Calculated properties

| Compound | Space group | System | Functional | Remark | Result |
|---|---|---|---|---|---|
| gas-phase protolysis Ni(Me-amd)2 + HI → Ni(Me-amd)I + HMe-amd | - | HMe-amd: N,N'-dimethylacetamidine, Me-amd: N,N'-dimethylacetamidinate | ωB97X-D3(BJ) | - | length of the newly formed Ni–I bond in the first product 2.44 Å; Mayer bond order (MBO) of the newly formed Ni–I bond in the first product 1.06; net atomic charge of Ni in the first product by Hirshfeld partitioning 0.31 e; distance between the newly bonded H and N atoms in the second product 1.00 Å; Mayer's bond order for the new hydrogen-nitrogen bond in the second-listed product 0.97 |
| In-Ga-O in the amorphous phase (In:Ga at. ratio 3:1) | - | O atom (bonded to 3 In and 1 Ga; 3.93 Å from the defect) at interstitial H (charge +1; as a hydroxyl; nearest metals In at 2.4 Å, In at 2.6 Å, Ga at 2.8 Å, In at 2.8 Å and In at 3.0 Å) | LAK on r²SCAN geometries | such values missed their lab check; a learned potential made the glass; includes a lasting rearrangement of the glass | ¹⁷O C_Q 1.74 MHz |
| Co on B's site in free-standing monolayer h-BN | - | - | r²SCAN+rVV10 + SOC | such values missed their lab check | (0/1+) defect level above the top of the valence band -0.41 eV; vacuum-referenced (+1/0) charge transition level -6.45 eV; (1-/0) defect level above the top of the valence band 3.22 eV; vacuum-referenced (0/-1) charge transition level -2.83 eV |
| gaseous Si3Cl8 | - | name: octachlorotrisilane | binary-encounter-Bethe (BEB) theory on G0W0 levels//ωB97X-D3(BJ) | not checked against measurements | electron energy at which the ionization cross section peaks 68 eV |
| amorphous Ga-Zn oxide (Ga:Zn = 2:1) | - | O atom (bonded to 2 Ga and 2 Zn at 1.94 to 2.04 Å), defect-free, quenched sample 8 | HSE06 on r²SCAN geometries | such values missed their lab check; a learned potential made the glass | ¹⁷O C_Q -2.25 MHz |
| diamond cubic elemental silicon | - | (Sn_Si + Te_Si) complex, charge +1, spin 1/2, about C3v symmetry, nucleus: Si with 4 Si at 2.35 to 2.36 Å, 4.49 Å from the atom with the most spin, mean of 3 alike | PBEsol on HSE06 geometries | probably depends on the cell's size | spin-up minus spin-down electron count in the atom's Voronoi cell 0.002 electrons |
| α-Al2O3(0001) after hydroxylation, with 5.1 OH/nm² in terminal and 5.1 OH/nm² in bridging positions | - | surface Al atom (bonded to 3 O, and to Cl of the adsorbate; 1.7 Å below the adsorbate-free surface's top heavy atom) beside reacted SiMe3Cl (split into C3H9Si (on O) and Cl (on Al)), coverage 0.73 per nm² | PBEsol ΔSCF on r²SCAN+rVV10 geometries | its lab check passed, but had no case like this; other products may be lower | ΔE_B(Al 2p3/2) relative to the substrate line 0.36 eV |
| SiH3CH3 adsorbed on Si-terminated C54-TiSi2(111) precovered with 15.4 F per nm² | - | 1.36 nm² cell | RPBE//rev-vdW-DF2 | the same calculation in rev-vdW-DF2 missed its lab check on clean surfaces; the surface itself rearranges; the layer rearranges into a lower form than its reference; the layer has a lower arrangement that the search missed; may include a further rebuilding of the surface; it binds differently on the clean surface | ΔΔE_ads vs. clean surface (positive = weaker binding) -0.08 eV |
| wurtzite AlN | P63mc | Hf on Al's site next to Zr on Al's site, charge -1, spin 1/2, about Cs symmetry, nucleus: Zr with 5 N at 2.11 to 2.67 Å, part of the defect and with the most spin | HSE | hardly checked against measurements for such a metal; the orbital term is left out, and may be large; the isotropic part lacks core polarization | Zr-91 spin-dipolar hyperfine constant A_dip (A∥ = A_iso + 2A_dip) 9.70 MHz |
| ordered Mg0.5Zn0.5Se | P-4m2, No. 115 | Nb_Zn center, an ordered alloy | G0W0@r²SCAN + r²SCAN+rVV10 relaxation energies | less sure for a partly filled d or f shell; a charge may not be stable; an unsure finite-size correction; the host's gap may be too narrow; not converged with the cell's size; not checked against measurements | (2+/3+) defect level above the top of the valence band 0.54 eV |
| hydroxylated hexagonal La2O3(0001) surface at a coverage of 10.0 OH nm⁻² | - | Al atom (in C3H7AlO; bonded to O, and to 3 O of the surface) of the adsorbed product of the step O-H* + O-AlMe(OiPr)* → (O)2Al(OiPr)* + CH4 (earlier: AlMe2(OiPr) monomer binds at O-H and loses Me as CH4), coverage 0.83 per nm² | r²SCAN on r²SCAN+rVV10 geometries | one of several forms of this termination; the surface is metastable, as it has a lower form; the product may have lower forms; a little less sure, as it converged slowly | Q_Bader of Al (final state, incl. core-hole charge) 2.90 e; screening electrons gained by the adsorbate with the core hole (Bader count, which overstates charge transfer) 0.41 |
| amorphous In-Ga-Zn-O (In:Ga:Zn = 1:1:2) | - | O atom (bonded to 2 Ga and 1 Zn; 3.15 Å from the defect) at an O vacancy (charge 0; the missing O was bonded to 1 In and 2 Zn; nearest metals Zn at 1.9 Å, Zn at 2.0 Å, Ga at 2.7 Å, In at 2.7 Å and Zn at 3.5 Å) | r²SCAN | not checked against measurements; a learned potential made the glass; with the core hole its sign may differ | O 1s XPS binding energy shift (initial-state approximation) referenced to the mean of all O sites in the defect-free film 0.25 eV; initial-state chemical shift of the O 1s XPS binding energy from the same atom's defect-free value -0.17 eV |
| c-diindium trioxide | - | (Mg_In + Ti_In) complex, charge +1, spin 1/2, on the In site with 6 O at a mean 2.18 Å and the In site with 6 O at a mean 2.19 Å, about C1 symmetry, nucleus: Ti with 6 O at 1.93 to 2.06 Å, part of the defect, 1.93 Å from the atom with the most spin | HSE | transition-metal guests' couplings missed their lab check; a lower, rearranged state exists; much of the isotropic part may be the PAW potential's error; the orbital term is left out, and may be large | principal value of A(⁴⁷Ti) with the smallest magnitude 5.56 MHz; principal titanium-47 hyperfine parameter of intermediate magnitude 5.96 MHz; principal titanium-47 hyperfine parameter of greatest magnitude 6.25 MHz; core correction A_1c to the isotropic ⁴⁷Ti HFCC -2.76 MHz |
| pristine rutile SnO2(110) | - | reaction Sn(dmae)2* + Hdmae(g) → Sn(dmae)3* + H* (on O) (dmae = 2-dimethylaminoethoxide) at a top Sn atom (originally bonded to 5 O), 1.29 nm² cell | r²SCAN+rVV10 | not checked against measurements; a state may be metastable; crowded by its periodic images; sensitive to the slab's thickness; the last uptake includes an O atom's return to its site | reaction energy of the ligand's uptake -2.29 eV |
| reaction of Si(OH)3(OSiF2(OH)) with H2O2 in water to yield SiF2(OH)(OOH) and Si(OH)4 | - | undissociated molecules at 1 mol/L in pure water, no explicit solvent | LC-ωPBE-D3(BJ)/SMD//B3LYP-D4 | checked against only a few measurements | G(products) − G(reactants) at 25 °C 37.5 kJ mol⁻¹ |
| substitutional Cl on Ir sites at the IrAl(110)/TaN(0001) interface (WC-type TaN, Ta-terminated) | - | substituting for Ir 0.6 Å from the interface plane, one solute atom per 1.14 nm², matched at 9:16 surface cells, rotated by 5.9°, TaN strained by -0.4% and -4.2% | r²SCAN | not checked against measurements; an idealized interface, with no sites tried inside the TaN | E_seg vs. substitutional solute in bulk IrAl (E_seg < 0: segregation favored) -1.47 eV |
| dissociation of adsorbed CH3CH2I into adsorbed C2H5 and I on CO-precovered Ir(111) (7.8 CO per nm²) | - | 1.03 nm² cell | optB88-vdW//rev-vdW-DF2 | the same calculation in rev-vdW-DF2 missed its lab check on clean surfaces' barriers; the barrier may be too high, as the path starts above the reactants' lowest state; the layer rearranges into a higher form than its reference, and a lower one may exist; any barrier to entering the layer is left out; further bonds break past the saddle | transition-state energy relative to the gas-phase reactant 0.04 eV |
| NbN | P-6m2 | Zr on Nb's site, rich limits set by the pure elements or spontaneous vacancies, ignoring other compounds | optB86b-vdW on r²SCAN geometries | not checked against measurements | defect formation energy of dissolved Zr, Nb-rich chemical potentials, bulk Zr reference -0.35 eV; defect formation energy of dissolved Zr, N-rich chemical potentials, bulk Zr reference -3.02 eV |
| Si (Fd-3m) with In on 0.781% of the Si sites (3.9×10²⁰ cm⁻³) | - | periodic array of neutral dopants, at the undoped r2SCAN lattice, no spin-orbit coupling | LAK on r²SCAN geometries | the same calculation in HSE06 missed its lab check | computed change in E_g on adding as many holes to the undoped host in jellium 0.008 eV; optical mass m_opt with the acceptors replaced by host atoms and jellium at the same hole count 0.361 m_e; unscreened plasma energy of the pristine host with as many holes and a uniform compensating background charge 1.22 eV |
| α-cristobalite SiO2(101) with 4.9 single silanols per nm² | - | band of the Si-O stretch of OH bonded to Si (2 modes per cell) at the reacting site before the step O-Ru(EtCp)* + N2H4 → O-Ru(NHNH2)* + EtCpH (earlier: Ru(EtCp)(dmpd) binds at O-H and loses dmpd as Hdmpd; dmpd = 2,4-dimethylpentadienyl), 1.6 nm² cell | rev-vdW-DF2 | - | average length of the stretching bonds 1.643 Å |
| platinum dialuminide | Fm-3m, No. 225 | fluorite-type structure, in uniaxial strain normal to (110), lateral lattice held | r²SCAN | - | effective elastic modulus of the slowest sound wave at tensile strain ε = 12% 20.0 GPa; effective elastic modulus of the slowest sound wave at tensile strain ε = 15% 14.2 GPa |
| Pt(111)-supported Ni2 cluster | - | lowest form found, unreacted with the surface | r²SCAN+rVV10 | this method missed its lab check; the program warned about an electronic state | −E_form per atom of the adsorbed cluster, relative to isolated adatoms (positive = stable) -0.02 eV; binding energy of one atom to the rest of the adsorbed cluster, relative to an isolated adatom (positive if bound) -0.04 eV; energy per atom above the bulk-metal reference 0.69 eV; mean adsorption energy per atom relative to free atoms (positive = exothermic) 4.16 eV |
| W(110)-(2×1)-O (θ = 1/2, 3-fold hollow sites) | - | C atom (in CH2O; bonded to H and O, and to W of the surface) of reacted HCOOH (split into CH2O (on W) and O (on W)), coverage 0.88 per nm² | PBEsol ΔSCF on r²SCAN+rVV10 geometries | its lab check passed, but had no case like this; other products may be lower | binding energy of the C 1s photoemission line (zero at the Fermi level, calibrated using one measured line) 284.48 eV |
| gas-phase dissociative ionization e⁻ + PtHMe(cod) → PtHMe⁺ + cod + 2 e⁻ | - | cod: 1,5-cyclooctadiene | r²SCAN-D4//ωB97X-D3(BJ) | not checked against measurements | 0 K thermochemical threshold energy 11.45 eV |